{"formula": "(000-1)-oriented 4H-SiC with bilayer surface steps and an adlayer of H", "case": "band of the Si-H stretch of SiH3 bonded to Si (3 modes per cell) at the reacting site after the step SiH2(g) + H* → SiH3* (at a surface Si atom at a step's edge; with very narrow terraces), 2.6 nm² supercell", "xc": "rev-vdW-DF2", "remark": "the product may have lower forms", "average bond length for the stretching mode [Å]": 1.500}
{"formula": "gas-phase dissociation PdCp(NH2) → Pd(NH2) + Cp", "xc": "r²SCAN-D4//ωB97X-D3(BJ)", "remark": "not checked against measurements", "bond dissociation energy D_0 [eV]": 2.43}
{"formula": "the transition state of the gas-phase protolysis MoO2Cl2 + CH3CH(CH3)OH → MoO2(CH3CH(CH3)O)Cl + HCl", "case": "singlet path", "xc": "ωB97X-D3(BJ)", "unsigned imaginary frequency ν_i [cm⁻¹]": 721, "Hirshfeld fragment charge (first reactant) [e]": -0.10}
{"formula": "random zinc-blende ZnSe0.25S0.75 alloy", "xc": "r²SCAN", "mean Bader charge on zinc atoms [e]": 0.94, "mean Bader charge on sulfur atoms [e]": -0.97, "mean Bader charge on selenium atoms [e]": -0.84}
{"formula": "Mg in place of Cu at the Σ = 5 (310) symmetric tilt grain boundary (tilt axis [001]) in θ-CuAl2", "case": "1 solute atom per 0.91 nm²", "xc": "r²SCAN", "remark": "not checked against measurements", "ΔW_sep per solute atom (Rice-Wang), solute at the most stable site of either fracture surface, negative for embrittlement [eV]": -1.62, "change in work of separation per unit area (solute at its most stable site on either fracture surface) [J m⁻²]": -0.28, "E(solute at its most stable site on either fracture surface) − E(solute substituted in bulk CuAl2) [eV]": -1.89}
{"formula": "amorphous InGaZnO4 with 6.9 OH per 100 Å² of surface", "case": "bis(ethylcyclopentadienyl)ruthenium adsorbed on a full inhibitor layer of butanethiol (bound by BuSH + OH* → C4H9S* + H2O; 5.2 per nm²), 1.16 nm² surface unit cell", "xc": "r²SCAN+rVV10", "remark": "one patch of a glass that a learned potential made; the slab has a lower form", "interatomic distance of the closest molecule–inhibitor hydrogen–hydrogen pair [Å]": 2.27, "vertical position of the precursor's Ru atom relative to the topmost non-hydrogen atom of the unperturbed layer, positive above [Å]": 1.5, "net Bader charge of the adsorbed molecule [e]": 0.01}
{"formula": "*CNH → *CN + *H on the Co/Si-terminated CoSi(100) facet", "xc": "optB88-vdW//rev-vdW-DF2", "remark": "the same calculation in rev-vdW-DF2 missed its lab check", "reaction barrier measured from the adsorbed reactant [eV]": 1.10}
{"formula": "gas-phase reaction cyclo[CH2CH2CH2CH2CHCH] → cyclo[CH2CH2CH2CHCHCH] + H", "xc": "RPBE//PBE0-D3(BJ)", "remark": "not checked against measurements", "molar enthalpy of reaction at 298 K [kJ/mol]": 316.1}
{"formula": "Mo(321) with adsorbed Mo(CO)(NO)", "xc": "RPBE//rev-vdW-DF2", "remark": "the same calculation in rev-vdW-DF2 missed its lab check; some starts fell apart, so it may be short-lived", "formation energy relative to Mo(s), CH4(g), H2O(g), NH3(g) and H2(g) [eV]": 2.19}
{"formula": "amorphous HfO2 with 6.7 OH per 100 Å² of surface", "case": "trimethoxy(phenyl)silane adsorbed, 1.19 nm² surface unit cell", "xc": "transition-state theory on optB88-vdW//r²SCAN+rVV10", "remark": "not checked against measurements; includes a surface proton's move; one patch of a glass that a learned potential made", "Arrhenius activation energy of molecular desorption at 250 °C [eV]": 1.56, "log10 of the molecular desorption rate constant in s⁻¹ at 150 °C": 3.1, "log10 of the molecular desorption rate constant in s⁻¹ at 250 °C": 6.7, "log10 of the molecular desorption rate constant in s⁻¹ at 350 °C": 9.1, "log10 of the molecular desorption rate constant in s⁻¹ at 450 °C": 10.8}
{"formula": "H2S on OH/H-terminated AlN(10-10), one OH per top Al and one H per top N", "case": "adsorbed as the whole molecule, 1.08 per square nanometre", "xc": "r²SCAN+rVV10", "remark": "the surface is metastable, as it has a lower form", "total Bader charge summed over the adsorbate atoms, net of nuclear charge [e]": -0.01, "adsorbate-induced shift of the vacuum level [eV]": 0.35}
{"formula": "clean tungsten (110) surface", "case": "pentakis(dimethylamido)tantalum adsorbed on a full inhibitor layer of (dimethylamino)trimethylsilane (bound by SiMe3(NMe2) → SiC5H14N* + ½ H2; 2.0 per nm²), 1.48 nm² surface unit cell", "xc": "r²SCAN+rVV10", "remark": "not checked against measurements", "molecular ΔE_ads (negative for binding) [eV]": -0.63}
{"formula": "aqueous cleavage of the Ge-H bond of GeH(GeH3)2-H (a cluster model of germanium) by two HF", "case": "explicit solvation by 3 extra waters, 1 molar etchant in preassociated form, direct channel, not via an adduct", "xc": "ωB97M-V/SMD//B3LYP-D4", "remark": "this method missed its lab check; ωB97M-V's barriers for Ge and SiGe are far above those from measured etch rates", "overall free-energy barrier ΔG‡ (25 °C, largest climb from the reactants or any earlier minimum) [kJ/mol]": 139.1, "log10 of the Eyring rate constant per bond (s⁻¹) at 25 °C and 1 M preassociated etchant": -11.6}
{"formula": "the gas-phase dissociative electron attachment e⁻ + RuCl3 → RuCl2 + Cl⁻", "xc": "CCSD(T)//ωB97X-D3(BJ)", "remark": "not checked against measurements", "0 K thermochemical limit for the reaction [eV]": -1.19}
{"formula": "wurtzite GaN co-doped with Ca (33.3% of cation sites) and Nb (16.7% of cation sites)", "case": "cell and ions relaxed to zero stress, single Ga24Ca16Nb8N48 SQS cell", "xc": "HSE", "remark": "the same calculation in r2SCAN+rVV10 missed its lab check", "ε∞ (E ⊥ c)": 5.48, "ε_∞ parallel to c": 5.41}
{"formula": "amorphous indium-zinc oxide (1:5 In:Zn)", "case": "O atom (bonded to 4 Zn; 3.48 Å from the defect) at an O vacancy holding one H (charge +1; as H on metal; the missing O was bonded to 4 Zn; nearest metals Zn at 1.9 Å, Zn at 2.0 Å, Zn at 2.0 Å, Zn at 2.8 Å and Zn at 3.1 Å)", "xc": "LAK on r²SCAN geometries", "remark": "such values missed their lab check; a learned potential made the glass", "nuclear quadrupole coupling constant C_Q of ¹⁷O [MHz]": 1.26}
{"formula": "Ru(0001)-p(2×2)-O (θ = 1/4, hcp sites)", "case": "F atom (in CF; bonded to C) of reacted CF2 (split into CF (on Ru) and F (on Ru)), surface concentration Γ = 0.99 nm⁻²", "xc": "r²SCAN ΔSCF on r²SCAN+rVV10 geometries", "remark": "its lab check passed, but had no case like this; other products may be lower", "binding energy E_b of the fluorine 1s level with respect to the Fermi energy after calibration to one experimental line [eV]": 685.74}
{"formula": "Si–H bond scission by HF(aq) in the SiH2(GeH3)–H cluster model of SiGe", "case": "3 added explicit waters, c(etchant) = 1 mol/L, along the associative path", "xc": "ωB97M-V/SMD//B3LYP-D4", "remark": "this method missed its lab check", "free energy of the pre-reaction complex with respect to the isolated reactants at 25 °C [kJ/mol]": 27.1, "Gibbs free energy change for forming the intermediate adduct from the separated reactants at 25 °C [kJ/mol]": 76.4, "G(TS2) − G(separated reactants) for the Si–H bond-breaking and H-transfer step at 25 °C [kJ/mol]": 83.3, "Gibbs free energy of the product complex relative to the separated reactants at 25 °C [kJ/mol]": -38.0}
{"formula": "Si-I", "case": "complex formed by substitutional As and F at an interstitial site (As_Si–F_i), minimum-energy configuration at every charge state", "xc": "DD-r²SCAN", "remark": "the pair may not be bound", "(2+/0) thermodynamic transition level above the valence band edge [eV]": 0.21, "shift per unit pressure of the (+2/0) defect level measured from the valence band edge, E_T − E_V [meV/GPa]": -18, "d(E_C − E_T)/dp, +2/0 level [meV/GPa]": 1}
{"formula": "CHF3 adsorbed on fluorinated rutile TiO2(110), with 5.2 terminal F and 5.2 bridging F per nm²", "case": "coverage 0.87 per nm², intact", "xc": "r²SCAN+rVV10", "remark": "the surface is metastable, as it has a lower form", "deformation energy of the surface [eV]": 0.01, "adsorbate strain energy (distortion/interaction analysis) [eV]": 0.00, "adsorbate-surface interaction energy E_int at the adsorbed geometry [eV]": -0.28, "nonlocal vdW term of the adsorption energy [eV]": -0.15, "zero-point energy change upon adsorption (ΔZPE) [eV]": 0.02, "highest harmonic wavenumber of the adsorbate [cm⁻¹]": 3131}
{"formula": "transition state in the aqueous cleavage of the Si-Si bond of SiH2(SiH3)-SiH3 (a cluster model of silicon) by HF", "case": "3 further explicit waters, etchant at 1 mol/L, direct path with no adduct; at this point: Si-F forms, Si-Si breaks and 3 H transfers", "xc": "B3LYP-D4/C-PCM", "Si–Si_LG distance (LG: leaving group) [Å]": 3.278, "imag. freq. (abs. value) [cm⁻¹]": 547, "d(Si–F) of the forming bond [Å]": 1.660, "attack angle relative to the bond to the leaving group [°]": 165}
{"formula": "H loss from cyclic CH(SiH)CHCHCHCH* to cyclic CH(Si)CHCHCHCH* and adsorbed H on Si-terminated TaSi2(10-12)", "xc": "r²SCAN+rVV10//rev-vdW-DF2", "remark": "the same calculation in rev-vdW-DF2 missed its lab check", "reaction barrier measured from the adsorbed reactant [eV]": 0.03}
{"formula": "the reaction CH2CO* → CH2* + CO* on Rh(211)", "xc": "optB88-vdW//rev-vdW-DF2", "remark": "the same calculation in rev-vdW-DF2 missed its lab check", "reaction barrier measured from the adsorbed reactant [eV]": 0.29, "transition-state energy relative to the gas-phase reactant [eV]": -1.70}
{"formula": "β-ZrF4(100) with one added ZrF4 unit", "case": "reaction Zr* + pyridine(g) → Zr(py)* (py = pyridine) at the added Zr atom (originally bonded to 6 F), 1.54 nm² cell", "xc": "rev-vdW-DF2//r²SCAN+rVV10", "remark": "not checked against measurements", "reaction energy ΔE for taking up the ligand [eV]": -1.65}